Simulation summary

LAK ΔSCF on r²SCAN geometries predicts that an Al atom (bonded to 3 O at 1.84 to 1.87 Å; 1.6 Å from the defect's centre; 3.6 Å into the amorphous Al2O3 from the electrode's outer plane) at an O vacancy (2.2 Å into the amorphous Al2O3 from the electrode's outer plane) in a stack of TiN(001)/amorphous Al2O3/TiN(001) (remark: atoms' shifts narrowly missed their lab check; one small model of the interface; the stack has a lower, rebuilt form; the shift's zero is unsure by a few tenths of an eV; the frozen core made Al's shifts 12% off in test molecules) has a core-level Al 2p binding-energy shift (relative to the mean line 3 to 5.5 Å from the metal in the amorphous Al2O3 without the defect) of -0.76 eV. PBEsol ΔSCF on r²SCAN geometries gives the zinc-oxygen pair (ZnAl–ON) in aluminum nitride (charge 0, atom: Al with 1 O at 1.87 Å and 3 N at 1.87 to 1.88 Å, 1.9 Å from the defect) (remark: such values missed their lab check, which had only other elements) a core-level Al 2p binding-energy shift (relative to the perfect crystal) of 0.57 eV. PBEsol ΔSCF on HSE06 geometries predicts that an Al atom (bonded to 1 H at 1.73 Å and 4 N at 1.93 to 1.97 Å; bonded to the added H; 4.0 Å into the Al0.25Ga0.75N from the interface at the N face (000-1) of Al0.25Ga0.75N) at interstitial H (charge -1; 4.5 Å into the Al0.25Ga0.75N from the interface at the N face (000-1) of Al0.25Ga0.75N) in a stack of SiO2/Al0.25Ga0.75N system (polar Al0.25Ga0.75N orientations) (remark: atoms' shifts narrowly missed their lab check; one small model of the interface; the frozen core made Al's shifts 12% off in test molecules) has a core-level Al 2p binding-energy shift (relative to the same atom without the defect) of -0.67 eV, an initial-state part of the Al 2p shift (relative to the same atom without the defect) of -0.61 eV and a final-state (screening) part of the Al 2p shift (relative to the same atom without the defect) of -0.06 eV. PBEsol ΔSCF on HSE06+D3(BJ) geometries predicts that an Al atom (bonded to 3 O at 1.71 to 1.86 Å and 1 S at 2.23 Å; bonded to the added S; 2.1 Å into the amorphous Al2O3 from the interface) at S on O's site (charge 0; 1.0 Å into the amorphous Al2O3 from the interface) in a stack of a-Al2O3-coated MoS2 monolayer (remark: atoms' shifts narrowly missed their lab check; one small model of the interface; the frozen core made Al's shifts 12% off in test molecules) has a core-level Al 2p binding-energy shift (relative to the same atom without the defect) of -0.25 eV, an initial-state part of the Al 2p shift (relative to the same atom without the defect) of 0.05 eV and a final-state (screening) part of the Al 2p shift (relative to the same atom without the defect) of -0.30 eV.